First-principles data

Crystal & System & Method & Remark & Result \\
\hline
bilayer α-In$_{2}$Se$_{3}$-type In$_{2}$S$_{3}$ with neither fourfold side at the interface, sliding from AbBcA BaCcB to AbBcA CbAaC stacking & with -4% biaxial strain applied, stacking notation starts at the bottom, capitals mark anions & LDA & not checked against measurements; a layer's own planes slip at some shifts, so it may keep its form only by symmetry & shear DW energy (FK model) 0.700 eV/nm; tensile domain wall energy (Frenkel-Kontorova model) 1.323 eV/nm; tensile domain wall thickness in the FK model 7.22 nm \\
corundum (Al$_{2}$O$_{3}$) & Ga–vacancy complex (Ga$_{\mathrm{Al}}$–V$_{\mathrm{Al}}$), charge 0, spin 3/2, about C1 symmetry, nucleus: O with 3 Al at 1.85 to 2.06 Å and 1 Ga at 2.05 Å, 2.34 Å from the atom with the most spin & r2SCAN on HSE06 geometries & a state with opposed spins is lower; the ground state is unsure & ¹⁷O nuclear quadrupole coupling e²Qq/h 3.29 MHz; net spin within the atom's Voronoi cell 0.145 electrons \\
non-defective Ga-O bond near the SiO$_{2}$-on-GaN interface (polar faces) & 0.0 Å into the GaN from interface 1, the Ga face, (0001), of GaN against SiO2, total charge 0, reaction: Ga-O + H2O → Ga-OH + H-O & r²SCAN & one path at one site in one model; not checked against measurements & ΔE$_{IS}$ vs. neutral site + H$_{2}$O(g) -1.49 eV; apparent reaction barrier measured from the isolated neutral site and gaseous H$_{2}$O -1.36 eV \\
amorphous HfO$_{2}$ surface model (OH coverage = 6.7 nm⁻²) & band of the O-H stretch of hydrogen-bonded OH bonded to two Hf (the higher in wavenumber of 2 such; one mode per cell) at the reacting site after the step O-H* + MoO2Cl2 → O-MoO2Cl* + HCl, simulation cell of 1.2 nm² & PBEsol & not checked against measurements; one small patch, and a learned potential made the glass; the product may have lower forms; rough, from few k-points & in-plane IR intensity per cell (x + y) 1200 km/mol \\
the gas-phase ion-pair formation e⁻ + SiF3(SMe) → SiF3⁻ + SMe⁺ (rearranged) + e⁻ & - & B2GP-PLYP-D3(BJ)//ωB97X-D3(BJ) & not checked against measurements & thermochemical threshold E$_{th}$(0 K) 9.53 eV \\
exchange reaction GeCl$_{3}$CH$_{3}$(g) + Al(CH$_{3}$)$_{3}$(g) → GeCl$_{2}$(CH$_{3}$)$_{2}$(g) + Al(CH$_{3}$)$_{2}$Cl(g) & - & transition-state theory with Eckart tunneling on PBE0-D3(BJ)//ωB97X-D3(BJ) & not checked against measurements & decadic logarithm of the reaction rate constant in cm³ per molecule per second at 100 °C in the high-pressure limit -22.6; decadic logarithm of the reaction rate constant in cm³ per molecule per second at 200 °C in the high-pressure limit -21.1; decadic logarithm of the reaction rate constant in cm³ per molecule per second at 300 °C in the high-pressure limit -20.1; decadic logarithm of the reaction rate constant in cm³ per molecule per second at 400 °C in the high-pressure limit -19.4 \\
zincblende InAs & In-site Gd (Gd$_{\mathrm{In}}$), charge state 0, 1×10²⁰ defects per cm³ & r2SCAN + T-matrix and Boltzmann transport & this method missed its lab check; the host's gap nearly or wholly closes in this functional & κ$_{L}$ (300 K, boundary MFP 20 nm) 2.71 W/(m K); κ$_{L}$ (300 K, boundary MFP 100 nm) 5.04 W/(m K); κ$_{L}$ (300 K, boundary MFP 1000 nm) 8.41 W/(m K) \\
reaction AlCpI2* → AlCpI* + I* on Al/Cu-terminated θ-CuAl2(101) & - & RPBE//rev-vdW-DF2 & this method puts whole depositions too far uphill & ΔE$_{r}$ (each adsorbed species calculated separately) 0.00 eV \\